First-principles data

When the gas-phase protonolysis TS for BH2CH3 + H2 → BH3 + CH4 (on the S = 0 spin surface) is calculated with ωB97X-D3(BJ), the B-C distance (breaking bond) is 1.77 Å, the B-C Mayer bond order (breaking bond) is 0.70, the H-H distance (breaking bond) is 1.11 Å, the H-H Mayer bond order (breaking bond) is 0.34, the B-H distance (forming bond) is 1.28 Å and the B-H Mayer bond order (forming bond) is 0.57.
When the homogeneous gas reaction B(CH3)3 + SiHCl → CH3B(CH3)SiHClCH3 (bond insertion) is calculated with ωB97X-D3(BJ), the B-C distance (broken bond, in the product) is 3.24 Å, the B-C Mayer bond order (broken bond, in the product) is 0.00, the B-Si distance (new bond in the product) is 2.02 Å, the B-Si Mayer bond order (new bond in the product) is 0.94, the Si-C distance (new bond in the product) is 1.87 Å and the Si-C Mayer bond order (new bond in the product) is 1.12.